First-principles data

crystal	case	theory	remark	result
α-Al2O3(0001) (hydroxylated, bridging OH: 15.3 nm⁻²)	band of the O-H stretch of OH bonded to two Al (2 modes per cell) at the reacting site after the step O-SiMe3* + ZnEt2 → O-ZnEt* + SiMe3Et (earlier: SiMe3(NMe2) binds at O-H and loses NMe2 as HNMe2), simulation cell of 1.4 nm²	DFT (PBEsol)	not checked against measurements; another conformer than in r2SCAN+rVV10; the product may have lower forms; rough, from few k-points	IR intensity per cell summed over both in-plane directions 6.6 km/mol
α-cristobalite SiO2(101) with 4.9 single silanols per nm²	band of the Mo-Cl stretch of Cl bonded to Mo (mixed with the skeletal bend at Mo bonded to three Cl and two O; one mode per cell) at the reacting site before the step O-MoOCl3* + H2S → O-MoOCl2(SH)* + HCl (earlier: MoOCl4 binds at O-H and loses Cl as HCl), 1.6 nm² cell	DFT (PBEsol)	not checked against measurements; less sure, as it couples to atoms that were held; rough, from few k-points	IR intensity per cell summed over both in-plane directions 11 km/mol
amorphous InGaZnO4 surface carrying 6.9 × 10¹⁴ OH/cm²	band of the bend of OH bonded to Ga and In (the 2nd highest in wavenumber of 3 such; one mode per cell) at the reacting site after the step O-H* + O-AlCl2* → (O)2AlCl* + HCl (earlier: AlCl3 monomer binds at O-H and loses Cl as HCl), simulation cell of 1.2 nm²	DFT (PBEsol)	not checked against measurements; one small patch, and a learned potential made the glass; other bonds also changed, which the equation doesn't show; the product may have lower forms	per-cell infrared absorption intensity for light polarized normal to the surface 0.6 km/mol
β-Si3N4(0001) with 6.0 NH2/nm² and 6.0 NH/nm²	band of the N-C stretch of CH3 bonded to N (mixed with the N-C stretch of CH2 bonded to C and N; C-C stretch of CH3 bonded to C; the highest in wavenumber of 3 such; one mode per cell) at the reacting site after the step N-H* + Hf(NEtMe)4 → N-Hf(NEtMe)3* + HNEtMe, simulation cell of 1.5 nm²	r²SCAN+rVV10	not checked against measurements; the product may have lower forms	per-cell infrared absorption intensity for light polarized normal to the surface 1.0 km/mol